First-principles data

alpha-cristobalite GeO2 by DFT-PBEsol -> electron band mass 0.45 mₑ
ordered Zr0.5Ti0.5GeO4 (#119), SL with (m, n) = (1, 1) by TM -> electron band mass 3.43 mₑ
ordered BaZn0.5Hg0.5O2 (#11), SL with (m, n) = (2, 2) by mBEEF -> electron band mass 0.66 mₑ
CsGdSeS (#13), SL with (m, n) = (2, 2) by DFT-r2SCAN (remark: doubtful) -> electron band mass 0.46 mₑ
wurtzite-derived Mg2PN3 by DFT-PBEsol -> electron band mass 0.39 mₑ
AgGa3As2Se2 (#115) by HLE16 -> electron band mass 0.09 mₑ
ordered ZnS0.5Te0.25Se0.25 (#82), SL with (m, n) = (1, 1) by DFT-PBEsol -> electron band mass 0.12 mₑ
HfTiS4 (P-3m1), 1 + 1 superlattice by HSE06+D3 -> electron band mass 0.75 mₑ
ScInN2 (P-421m), 2 + 2 superlattice by GAM -> electron band mass 0.41 mₑ
InBiV2O8 (#82), SL with (m, n) = (1, 1) by DFT-r2SCAN -> electron band mass 1.38 mₑ
CsAg2IBrCl (#38), SL with (m, n) = (1, 1) by DFT-r2SCAN -> electron band mass 0.38 mₑ
ordered Ga2Se2Te0.5S0.5 (#44), SL with (m, n) = (1, 1) by DFT-PBEsol -> electron band mass 0.41 mₑ
LiNbFeSn (#216) by DFT (LDA) -> electron band mass 0.41 mₑ
NaAlTe2 (#164) by DFT-PBEsol -> electron band mass 0.32 mₑ
SnSeS (#7), SL with (m, n) = (2, 2) by DFT-r2SCAN -> electron band mass 0.32 mₑ
chalcopyrite ZnSnP2 (I-42d) by DFT-r2SCAN -> electron band mass 0.10 mₑ
SnPbMg2Se2Te2 (P3m1), 2 + 2 superlattice by GLLB-SC (remark: doubtful) -> electron band mass 0.43 mₑ
ordered Sn0.5Ge0.5O2 (#119) by DFT-HSE06 -> electron band mass 0.26 mₑ
Ti2Fe3As2 (#160) by vdW-DF2 (remark: doubtful) -> electron band mass 3.04 mₑ
LaScAl2O6 (#123), SL with (m, n) = (1, 1) by MS2 -> electron band mass 0.75 mₑ
Cs2PtH2 (#139) by DFT-PBEsol -> electron band mass 0.38 mₑ
Sr2SbBr (#166) by DFT-r2SCAN (remark: doubtful) -> electron band mass 0.30 mₑ
ordered Si0.5Ge0.5O2 (#82), SL with (m, n) = (3, 3) by LAK -> electron band mass 0.59 mₑ
Ag2AlGaO4 (R-3m), 2 + 2 superlattice by vdW-DF2 -> electron band mass 0.47 mₑ
PbSn2S2Se (Cmc21) by DFT-PBEsol -> electron band mass 0.22 mₑ
Al2Te3 (#109) by DFT-r2SCAN -> electron band mass 0.40 mₑ
Sc2SeSF2 (#99), SL with (m, n) = (1, 1) by mBJ -> electron band mass 0.57 mₑ
Ga4PN2Sb (#82) by DFT-r2SCAN -> electron band mass 0.09 mₑ
ordered Y2CSe0.5S0.5 (#160), SL with (m, n) = (2, 2) by DFT-r2SCAN -> electron band mass 0.30 mₑ
ordered Hf0.25Ti0.25Zr0.5S0.5Se1.5 (#6), SL with (m, n) = (1, 1) by OFR2 (remark: doubtful) -> electron band mass 0.52 mₑ
BeHgSiGeAs4 (#82), SL with (m, n) = (1, 1) by DFT-PBEsol -> electron band mass 0.22 mₑ
SrY2Se2S2 (#3), SL with (m, n) = (2, 2) by DFT-r2SCAN -> electron band mass 0.46 mₑ